First-principles data

DFT-PBEsol gives the band of the bend of OH bonded to Hf and Si (one mode per cell) at the reacting site before the step O-HfI3* + H2S → O-HfI2(SH)* + HI (earlier: HfI4 binds at O-H and loses I as HI) on alpha-cristobalite SiO2 (101) surface carrying 4.9 × 10¹⁴ single silanols/cm² (cell area 1.6 nm²) (remark: not checked against measurements) an integrated IR absorption intensity per cell, polarised along the surface normal of 75 km/mol.
DFT-PBEsol predicts that the band of the bend of SiH bonded to three Si (2 modes per cell) beside the reacting site before the step H2O(g) → OH* + H* (at two bonded surface atoms (bare Si and bare Si)) on Si(110) surface with all other sites capped by H (cell area 1.3 nm²) (remark: not checked against measurements; rough, from few k-points) has an infrared intensity per cell, sum of the two in-plane polarizations of 560 km/mol.
r2SCAN+rVV10 gives the band of the rock of NH2 bonded to Hf (one mode per cell) at the reacting site after the step N-HfCl2(NH2)* + NH3 → N-HfCl(NH2)2* + HCl (earlier: HfCl4 binds at N-H and loses Cl as HCl, then NH3 replaces the grafted group's Cl with NH2, releasing HCl) on NH2/NH-terminated β-Si3N4(0001) (6.0 NH2 nm⁻², 6.0 NH nm⁻²) (cell area 1.5 nm²) (remark: not checked against measurements; the product may have lower forms; less sure, as it couples to atoms that were held) an integrated IR absorption intensity per cell, polarised along the surface normal of 2.0 km/mol.
DFT-PBEsol predicts that the band of the Mo-O stretch of O bonded to Mo and Sn (one mode per cell) at the reacting site after the step MoO2Cl2 → MoO2Cl* + Cl* on bare (110) surface of rutile SnO2 (cell area 1.3 nm²) (remark: not checked against measurements; the product may have lower forms; rough, from few k-points) has an infrared intensity per cell, sum of the two in-plane polarizations of 470 km/mol.
DFT-PBEsol gives the band of the symmetric Mo-C stretch of C bonded to three Mo, O and W (mixed with the skeletal bend at C bonded to three Mo, O and W; the higher in wavenumber of 2 such; one mode per cell) at the reacting site after the step W(CO)6 → W(CO)5* + CO* on clean Mo(110) (cell area 1.1 nm²) (remark: not checked against measurements; the product may have lower forms) an integrated IR absorption intensity per cell, polarised along the surface normal of 10 km/mol.
DFT-PBEsol gives the band of the bend of OH bonded to Ga and In (the highest in wavenumber of 4 such; one mode per cell) at the reacting site before the step O-H* + O-AlCl2* → (O)2AlCl* + HCl (earlier: AlCl3 monomer binds at O-H and loses Cl as HCl) on amorphous InGaZnO4 with 6.9 OH per nm² (1.2 nm² cell) (remark: not checked against measurements; one small patch, and a learned potential made the glass; other bonds also changed, which the equation doesn't show) an integrated IR absorption intensity per cell, polarised along the surface normal of 3.2 km/mol.
rev-vdW-DF2 predicts that the band of the skeletal bend at B bonded to two F and Ru (mixed with the Ru-F stretch of F bonded to B and Ru; the higher in wavenumber of 2 such; one mode per cell) at the reacting site before the step F* + BF2* → BF3 (earlier: BF3 dissociates at its bond to F) on bare Ru(0001) (1.0 nm² cell) (remark: not checked against measurements) has an integrated IR absorption intensity per cell, polarised along the surface normal of 11 km/mol.
rev-vdW-DF2 predicts that the band of the symmetric Rh-C stretch of CH3 bonded to three Rh (one mode per cell) at the reacting site after the step InMe3 → InMe2* + Me* on clean Rh(111) (cell area 1.0 nm²) (remark: not checked against measurements; the product may have lower forms) has an integrated IR absorption intensity per cell, polarised along the surface normal of 0.2 km/mol.
r2SCAN+rVV10 gives the band of the bend of OH bonded to two Hf (mixed with the antisymmetric Hf-O stretch of OH bonded to two Hf; the 5th highest in wavenumber of 6 such; 3 modes per cell) at the reacting site before the step O-H* + O-HfCl3* → (O)2HfCl2* + HCl (earlier: HfCl4 binds at O-H and loses Cl as HCl) on OH-terminated amorphous HfO2 (6.7 OH nm⁻²) (cell area 1.2 nm²) (remark: not checked against measurements; one small patch, and a learned potential made the glass) an integrated IR absorption intensity per cell, polarised along the surface normal of 68 km/mol.